Computed values

r2SCAN+D3(BJ)-ATM gives a neutral gold vacancy (VAu) (site 2 of 2) in Ba6PtAu2P [R3] (40-atom supercell, referenced to the pure elements) a defect formation enthalpy ΔHf of 1.31 eV.
HSE06 gives a neutral manganese vacancy (VMn) in MnAu4Al2 [I4/mmm] (supercell size: 28 atoms) a density of states within about 0.4 eV of the Fermi energy of 0.319 states/eV per atom, a DOS spin polarization near EF of -0.37 % and a maximum local spin moment of 4.364 μ_B.
r2SCAN+SOC predicts that the Y2HfP3 (100) surface [I4/mmm] (film thickness 11.6 Å) (remark: doubtful: it includes the strain energy of another functional's geometry) has a γ_surf of 1.51 J/m².
optB86b-vdW predicts that Lu substituting for Mg in AlB2-type MgB2 [P6/mmm] (1 in 24) has a density of states within about 0.4 eV of the Fermi energy of 0.221 states/eV per atom.
LDA gives La6SbBi5 [C2/m] a density of states within about 0.4 eV of the Fermi energy of 0.196 states/eV per atom.
r2SCAN predicts that the Zr2InAl (110) surface [Pmmm] (film thickness 10.0 Å) has an average nearest-neighbor distance of 3.014 Å, a z_max − z_min of the slab's atomic positions of 7.915 Å and a shortest nearest-neighbor distance of 2.990 Å.
optPBE-vdW predicts that the (101) surface of Ba3Cu2O6 [I4/mmm] (7.7 Å film) has a work function Φ of 4.73 eV.
PET-MAD-S 1.6 (machine-learned potential) predicts that the Ti6CuTe2 (10-10) surface [P-62m] (film thickness 12.2 Å) has a γ_surf of 1.41 J/m².
PBEsol predicts that a neutral silicon vacancy (VSi) (site 1 of 3) in La2Rh3GaSi4 [P-4m2] (30-atom supercell, referenced to the pure elements) has a defect formation enthalpy ΔHf of 2.16 eV.
r2SCAN gives a neutral carbon vacancy (VC) (site 3 of 4) in Hf2ZrC3 [P-3m1] (supercell size: 36 atoms) a density of states within about 0.4 eV of the Fermi energy of 0.126 states/eV per atom.
PET-OMAD-S (machine-learned potential) predicts that BaLa2Ru6Sb6 [Fmmm] has a Hill-averaged shear modulus GH of 40.97 GPa, a Hill-averaged Young's modulus of 108.3 GPa, an ω_max(Γ) of the simulation cell of 250.2 cm⁻¹, a BaRu2Sb2–LaRu2Sb2 mixing energy (I4/mmm endmembers as reference) of 11.43 meV/atom, a Poisson's ratio from the Hill-averaged bulk and shear moduli of 0.322 and a polycrystalline P-wave velocity of 4.204 km s⁻¹.
HSE06 gives a gallium-for-cadmium substitution (GaCd) in cinnabar-type cadmium(II) telluride (sublattice concentration 1/12) a theoretical largest energy gap near the Fermi level of 0.441 eV and a theoretical E_LUMO − E_HOMO of 0.000 eV. Measurements on undoped CdTe (phase not stated) find a band gap of 1.5 eV (rounded value).
optB88-vdW gives LaRhIn2 [Cmcm] a theoretical Eg of 0.00 eV.
PBEsol gives a neutral native tin interstitial (Sn_i) in SnGe4O9 [C2] (supercell size: 28 atoms) a theoretical largest energy gap near the Fermi level of 1.097 eV and a theoretical E_LUMO − E_HOMO of 0.000 eV.
HSE06 predicts that the MoIr5Al4 (101) surface [P4/mmm] (film thickness 5.7 Å) (remark: doubtful: it includes the strain energy of another functional's geometry) has a γ_surf of 3.02 J/m².
LDA gives a neutral palladium-on-iridium antisite defect (PdIr) in Y3Ir2Pd [Cmmm] (24-atom supercell, referenced to the pure elements) (remark: doubtful: it includes the strain energy of another functional's geometry) a defect formation enthalpy ΔHf of -0.41 eV.